compound  system  method  remark  reaction barrier measured from the adsorbed reactant [eV]
the reaction Ru(chd)* → Ru(cyclo[CH2CHCHCHCHCH])* + H* on Ru(10-15)  chd: 1,3-cyclohexadiene  optB88-vdW//rev-vdW-DF2  the same calculation in rev-vdW-DF2 missed its lab check  0.30
the reaction CHNH* → CH* + NH* on Si-terminated TiSi(210) (axes b < c < a)  -  rev-vdW-DF2  this method missed its lab check  0.86